inverse trirutile Cr<sub>2</sub>WO<sub>6</sub> (No. 136); HSE06, on the structure from r2SCAN+U, of the electrons alone, at long wavelengths; refractive index in HSE06 2.374; birefringence in HSE06 0.141
Cu<sub>2</sub>CdO<sub>4</sub> (No. 88); HSE06, on the structure from r2SCAN+U, of the electrons alone, at long wavelengths; refractive index in HSE06 2.720; birefringence in HSE06 0.619
LiNbSiO<sub>5</sub> (No. 62); HSE06, on the structure from r2SCAN, of the electrons alone, at long wavelengths; refractive index in HSE06 1.841; birefringence in HSE06 0.106
Nb2VO4 (Pnnm); HSE06, on the structure from r2SCAN+U, of the electrons alone, at long wavelengths; refractive index in HSE06 3.008; birefringence in HSE06 1.253